Simulation summary

- Ni9In2Sn (P4/mmm), palladium on the nickel site (site 1 of 4), substituted fraction x = 1/36: DFT (PBEsol) (remark: doubtful: two programs disagree under PBEsol) DOS within ~0.4 eV of EF 1.101 states/eV per atom, total magnetic moment per cell 5.689 Bohr magnetons, maximum local spin moment 0.227 Bohr magnetons
- Na3ScF6 (P21/c), Se substituting for F (site 1 of 3), 1 in 24: DFT (PBEsol) ΔE_sub 6.29 eV